Hf1 S1 Te1, two-dimensional crystal by LDA (VWN) -> calculated bandgap energy 0.00 eV